compound & symmetry & method & result \\
\hline
Ti2BP & P6_3/mmc, #194 & HSE06 hybrid DFT & elastic constant C33 350.0 GPa; elastic constant C44 158.5 GPa; Poisson's ratio (Hill average) 0.236; longitudinal speed of sound in a polycrystal 8.579 km/s; transverse speed of sound in a polycrystal 5.044 km/s; elastic Debye temperature 703.4 K \\
Pd2Au2Zn & I4/mmm, #139 & DFT (PBEsol) & elastic constant C33 206.2 GPa; elastic constant C44 76.77 GPa; Drude plasma energy (mean over directions) 6.823 eV; Drude plasma energy (in the basal plane) 6.852 eV; Drude plasma energy (along c) 6.763 eV; resistivity times mean free path, ρλ (mean over directions) 10.87 10⁻¹⁶ Ω m² \\
TiAuAl & P6_3/mmc, #194 & DFT (PBEsol) & elastic constant C33 181.7 GPa; elastic constant C44 49.79 GPa; Poisson's ratio (Hill average) 0.315; longitudinal speed of sound in a polycrystal 4.892 km/s; transverse speed of sound in a polycrystal 2.542 km/s; elastic Debye temperature 336.6 K \\
Ca2Rh3Cd & R-3m, #166 & DFT (PBEsol) & elastic constant C33 190.9 GPa; elastic constant C44 40.40 GPa; Poisson's ratio (Hill average) 0.330; longitudinal speed of sound in a polycrystal 4.769 km/s; transverse speed of sound in a polycrystal 2.403 km/s; elastic Debye temperature 303.3 K \\